First-principles data

compound & system & functional & remark & result \\
\hline
dried amorphous SiO$_{2}$ with 1.4 × 10¹⁴ free OH/cm² and strained, exposed surface Si & butanethiol adsorbed, A = 1.45 nm² per cell & transition-state theory on optB88-vdW//r²SCAN+rVV10 & not checked against measurements; one patch of a glass that a learned potential made; the slab has a lower form & Arrhenius activation energy of molecular desorption (250 °C) 1.22 eV; log10 of the rate constant of molecular desorption in s⁻¹ (150 °C) 3.6; log10 of the rate constant of molecular desorption in s⁻¹ (250 °C) 6.4; log10 of the rate constant of molecular desorption in s⁻¹ (350 °C) 8.3; log10 of the rate constant of molecular desorption in s⁻¹ (450 °C) 9.6 \\
amorphous Si$_{3}$N$_{4}$ surface with 4.3 NH$_{2}$ nm⁻² and 4.3 NH nm⁻² & (diethylamino)trimethylsilane adsorbed, A = 1.16 nm² per cell & transition-state theory on optB88-vdW//r²SCAN+rVV10 & not checked against measurements; one patch of a glass that a learned potential made; the slab has a lower form & Arrhenius activation energy of molecular desorption (250 °C) 0.88 eV; log10 of the rate constant of molecular desorption in s⁻¹ (150 °C) 7.6; log10 of the rate constant of molecular desorption in s⁻¹ (250 °C) 9.6; log10 of the rate constant of molecular desorption in s⁻¹ (350 °C) 11.0; log10 of the rate constant of molecular desorption in s⁻¹ (450 °C) 11.9 \\
bare Ru(0001) surface & (1-ethyl-1,4-cyclohexadiene)(ethylbenzene)ruthenium adsorbed on a full inhibitor layer of trimethoxy(propyl)silane (bound by Si(nPr)(OMe)3 → SiC6H15O3* + ½ H2; 1.9 per nm²), A = 1.57 nm² per cell & transition-state theory on optB88-vdW//r²SCAN+rVV10 & not checked against measurements; with estimated vibrations & Arrhenius activation energy of molecular desorption (250 °C) 0.94 eV; log10 of the rate constant of molecular desorption in s⁻¹ (150 °C) 7.8; log10 of the rate constant of molecular desorption in s⁻¹ (250 °C) 10.0; log10 of the rate constant of molecular desorption in s⁻¹ (350 °C) 11.5 \\
amorphous HfO2 with 6.7 OH per nm², carrying the product of O-H* + MoO2Cl2 → O-MoO2Cl* + HCl & H2 adsorbed, 1.19 nm² cell & transition-state theory on r²SCAN+rVV10 & not checked against measurements; one patch of a glass that a learned potential made & Arrhenius activation energy of molecular desorption (250 °C) 0.01 eV; log10 of the prefactor of molecular desorption in s⁻¹ (250 °C) 12.8; log10 of the rate constant of molecular desorption in s⁻¹ (150 °C) 12.6; log10 of the rate constant of molecular desorption in s⁻¹ (250 °C) 12.6; log10 of the rate constant of molecular desorption in s⁻¹ (350 °C) 12.6; log10 of the rate constant of molecular desorption in s⁻¹ (450 °C) 12.6 \\
bare W(110) & isopropoxodimethylaluminium adsorbed, 1.13 nm² cell & transition-state theory on optB88-vdW//r²SCAN+rVV10 & not checked against measurements & Arrhenius activation energy of molecular desorption (250 °C) 2.53 eV; log10 of the rate constant of molecular desorption in s⁻¹ (150 °C) -10.2; log10 of the rate constant of molecular desorption in s⁻¹ (250 °C) -4.4; log10 of the rate constant of molecular desorption in s⁻¹ (350 °C) -0.5; log10 of the rate constant of molecular desorption in s⁻¹ (450 °C) 2.3 \\